amorphous oxide with a metal composition of In:Ga:Zn = 1:4:1, O atom (bonded to 3 Ga and 1 Zn; 2.67 Å from the defect) at interstitial H (charge +1; as a hydroxyl; nearest metals Ga at 2.3 Å, Zn at 2.5 Å, Ga at 2.5 Å, Ga at 2.5 Å and Zn at 2.8 Å) by r2SCAN (remark: not checked against measurements; a learned potential made the glass; without the cell's charged background, about 0.2 eV higher per unit of positive charge; with the core hole its sign may differ) → initial-state O 1s core-level binding energy shift relative to the O average in the defect-free film 0.63 eV, defect-induced initial-state shift in the O 1s binding energy of the same atom -0.10 eV
Si(001)–Si₃N₄ interface, Si atom (bonded to 1 H at 1.49 Å and 3 Si at 2.32 to 2.33 Å; bonded to the added H; 5.4 Å into the Si from the interface) at a Si vacancy with added 2 H (charge +1; spin moment 1 μB; 3.8 Å into the Si from the interface) in a stack by HSE06 ΔSCF (remark: atoms' shifts narrowly missed their lab check; one small model of the interface; the mean of any spin-split line; the frozen core made Si's shifts 12% too large in test molecules) → defect-induced shift in the Si 2p binding energy of the same atom 0.09 eV
elementary step SiF₃I* → SiF₃* + I* at the Ni/Si-terminated (111) surface of NiSi by optB88-vdW//rev-vdW-DF2 (remark: the same calculation in rev-vdW-DF2 missed its lab check) → transition-state energy relative to the adsorbed reactant 0.33 eV, ETS relative to the gas-phase reactant -0.14 eV
gas-phase dissociation Al(SiCl3)Cl2⁺ (rearranged) → AlCl2⁺ + SiCl3 by ωB97M-V//ωB97X-D3(BJ) (remark: not checked against measurements) → dissociation energy (T = 0 K) 1.64 eV